DFT results

We ran B3LYP-D4/C-PCM on the first intermediate in the aqueous cleavage of the Si-F bond of Si(OSiH3)3-F (a cluster model of fluorinated SiO2) by water (helped by NH4⁺) (3 further explicit waters, etchant at 1 mol/L, associative path; at this point: adduct) and found that its Si–F_LG distance (LG: leaving group) is 1.727 Å.
We ran RPBE + Boltzmann transport with electron-phonon scattering on CrB-type VB (Cmcm) (axes c < a < b) (remark: the same calculation in r2SCAN missed its lab check) and found that its phonon-limited electrical resistivity along a at 295 K is 13.9 μΩ·cm, its ρ_b(295 K), phonon-limited is 9.04 μΩ·cm, its ρ_c(295 K), phonon-limited is 9.21 μΩ·cm, its resistivity due to phonon scattering at T = 295 K (1/σ_avg, with σ averaged over directions) is 10.3 μΩ·cm and its electron mean free path at 295 K, ρλ/ρ_ph is 12.9 nm.
When loss of neutral SH on electron ionization of gas-phase La(SH) to leave La⁺ and 2 free electrons is calculated with PBE0-D3(BJ)//ωB97X-D3(BJ) (remark: not checked against measurements; an atom's spin-orbit lowering may be too small), the thermochemical threshold at 0 K is 9.31 eV.
We ran transition-state theory with Eckart tunneling on ωB97M-V//ωB97X-D3(BJ) on the gas-phase reaction HfI4 + Si(OH)(OSiH3)3 → Hf(OH)I3 + SiI(OSiH3)3 (second reactant: a molecular model of a lone silanol; surface modeled: silica) (remark: not checked against measurements; another of the model's groups binds in the highest saddle, which may lie too low) and found that its log10 of the bimolecular rate constant in cm³/(molecule·s) at 100 °C (high-pressure limit) is -20.6, its log10 of the bimolecular rate constant in cm³/(molecule·s) at 200 °C (high-pressure limit) is -20.0, its log10 of the bimolecular rate constant in cm³/(molecule·s) at 300 °C (high-pressure limit) is -19.5 and its log10 of the bimolecular rate constant in cm³/(molecule·s) at 400 °C (high-pressure limit) is -19.2.
When slip by 1/2[1-10] on the (110) plane in lead monoselenide (No. 225) is calculated with LDA on r2SCAN geometries (remark: not checked against measurements; the crystal is soft or unstable, so it depends on the cell's height), the unstable stacking fault energy γ_usf with relaxation only normal to the slip plane is 460 mJ/m².
When tetragonal (P42/nmc) ZrO2 doped with 25 at.% Ge (cation basis) (zero stress, one Zr24Ge8O64 special quasirandom structure (SQS)) is calculated with HSE06 on r2SCAN+rVV10 geometries (remark: not checked against measurements; the tetragonal cell is distorted, and is tetragonal only on average), the computed energy gap (counting any defect levels) is 5.0 eV.
When a Ga dangling bond (backed by three N) with Ge in place of the Ga near the interface of Al2SiO5 on GaN(0001) (0.8 Å into the GaN from interface 1, the Ga face, (0001), of GaN against Al2SiO5) is calculated with TASK (remark: one site in one model; the same calculation in HSE06 missed its lab check), the ε(+2/+1) − E_VBM, GaN is 0.63 eV and the ε(+1/0) − E_VBM, GaN is 1.30 eV.
When gaseous MoCp(CO)2 (name: dicarbonyl(cyclopentadienyl)molybdenum) is calculated with ωB97M-V//ωB97X-D3(BJ), the E_el(quartet) − E_el(doublet) is 0.15 eV.
We ran r2SCAN + Landauer transport on the CsCl-type NiAl(110) / about 10 Å of melt-quenched Ta3SiN2 / CsCl-type NiAl(110) junction (ground state among 3 small samples only, first-named layer at the bottom, close-packed rows parallel across the stack) (remark: this method missed its lab check on sharp joins of pure metals; a learned potential made the glass) and found that its areal resistance is 3.22 fΩ m², its average probability of electron reflection is 76.9 % and its area-normalized Landauer conductance is 0.2386 ×10¹⁵ S/m².
When an N atom (in C4H12N2Sn; bonded to 2 C and Sn) of reacted Sn(NMe2)4 (split into C4H12N2Sn (on Mo) and 2 × C2H6N (on Mo)) on clean Mo(110) (θ = 0.89 nm⁻²) is calculated with r2SCAN on r2SCAN+rVV10 geometries (remark: other products may be lower), the Q_Bader of N (ground state) is -1.24 e.
When Ge on Al's site in GaAl7N8 (Cm) (an ordered alloy, on the 4b site with 4 N neighbours at a mean 1.89 Å) is calculated with DD-RSH-CAM (remark: this method missed its lab check), the highest stable charge state is 1 e and the minimum stable charge q_min is -1 e.
We ran transition-state theory on rev-vdW-DF2//r2SCAN+rVV10 on the etch step (*N)2(*NH)SiF + H2O(g) → (*N)2SiF(OH)···*NH2 (H2O adding across the Si-N back bond (to *NH); biaxially strained by +4%) on β-Si3N4(0001) (NH2: 6.0 nm⁻², NH: 6.0 nm⁻²) (1.62 nm² surface cell) (remark: r2SCAN+rVV10 missed its lab check on barriers) and found that its log10 of the reaction rate per free site in s⁻¹ from the gas phase at 1 Torr and 25 °C is -15.2, its log10 of the reaction rate per free site in s⁻¹ from the gas phase at 1 Torr and 250 °C is -8.0, its log10 of the reaction rate per free site in s⁻¹ from the gas phase at 1 Torr and 600 °C is -4.1, its log₁₀ of the surface reaction rate constant k (s⁻¹) from the adsorbed state at 25 °C is -11.9, its log₁₀ of the surface reaction rate constant k (s⁻¹) from the adsorbed state at 250 °C is -2.3 and its log₁₀ of the surface reaction rate constant k (s⁻¹) from the adsorbed state at 600 °C is 2.7.